First-principles data

Compound, Space group, System, Functional, Remark, Result
Np4AsP3, Im-3m, -, GGA-PBEsol, -, density 12.28 g/cm³; nearest-neighbor distance averaged over all atoms 2.905 Å; a 6.708 Å; mean nearest-neighbour (NN) distance of arsenic for a coordination number of 8 2.905 Å; mean nearest-neighbour (NN) distance of phosphorus for a coordination number of 8 2.905 Å
Mg2Sn2GeO8, C2/m, "Si substituting for Sn, 1 in 4", r2SCAN meta-GGA, -, a 11.64 Å; cell length b 3.071 Å; length of lattice vector c 9.681 Å; mean dopant-site bond length (CN = 6) 2.012 Å; relative change in volume per atom -3.279 %
trigonal W₃Se₂Te₄, P3m1, "As-for-Se substitution (As_Se) (site 2 of 2), site fraction 1/8", HSE06 hybrid DFT, doubtful, computed maximum gap around the Fermi energy 0.540 eV; total spin moment per cell 0.001 μB; maximum spin magnetic moment on a single atom 0.001 μB
B4P2AsSb, P-4m2, "neutral B-on-P antisite, 32-atom cell", HSE06 hybrid DFT, -, computed maximum gap around the Fermi energy 0.664 eV; computed HOMO-LUMO gap 0.000 eV